Calculated properties

| crystal | space group | system | functional | remark | result |
|---|---|---|---|---|---|
| Cl4Cu2KLi(100) surface | I222, orthorhombic | 12.7-Å-thick slab | TM | - | calculated band gap 2.55 eV |
| NbS | P3m1 | - | vdW-DF-cx | - | DOS within ~0.4 eV of EF 0.591 states/eV per atom |
| Ca2Cu3O5 | Cmmm, orthorhombic | substitutional barium on the calcium site (BaCa), site fraction 1/8 | r2SCAN | - | substitutional energy 1.13 eV |
| Fe2LaSi(11-20) surface | R3m, rhombohedral | 5.9-Å-thick slab | r2SCAN | - | net spin moment 1.05 μB per atom |
| anti-CdI2-type OTi2 | - | substitutional niobium on the titanium site (NbTi), site fraction 1/18 | LDA | - | DOS within ~0.4 eV of EF 0.437 states/eV per atom |
| Al7Co3Cu4 | P4/mmm, tetragonal | substitutional zinc on the aluminum site (ZnAl) (site 1 of 4), dopant: Zn, 14.3% | PBEsol | - | lattice parameter along the a axis 2.885 angstrom; c-axis length 20.38 angstrom; ⟨d⟩ from the doped site to its 14 NNs 2.664 angstrom; lattice volume change on a per-atom basis -0.393 % |
| Al6Cu3Ni | P3m1, trigonal | - | r2SCAN | - | heat of formation -0.33 eV atom⁻¹ |
| KNaO4Zn3 | Cm, monoclinic | neutral zinc-site vacancy (VZn) (site 3 of 3), 27-site supercell | PBEsol | - | net spin magnetic moment per cell 1.928 μ_B; largest single-site spin moment (m_max) 0.456 μ_B |
| Ti3W5 | C2/m, monoclinic | neutral tungsten-on-titanium antisite (WTi) (next to 8 Ti and 6 W), 24-atom supercell, W-rich conditions | HSE06 | doubtful: it includes the strain energy of another functional's geometry | formation energy -0.20 eV |
| Co2HfSi2 | I4/mmm, tetragonal | substitutional gallium on the cobalt site (GaCo), site fraction 1/10 | r2SCAN | - | lattice parameter along the a axis 3.707 angstrom; c-axis length 9.672 angstrom; ⟨d⟩ from the doped site to its 4 NNs 2.368 angstrom; lattice volume change on a per-atom basis 1.718 % |
| WPt3 | Pmmn | neutral W-on-Pt antisite (site 2 of 2), 32-atom cell | HSE06 | - | DOS within ~0.4 eV of EF 0.447 states/eV per atom |
| Cl4CrRb2(100) surface | I4/mmm, tetragonal | 5.0-Å-thick slab | PBEsol | - | largest single-site spin moment (m_max) 3.467 μ_B |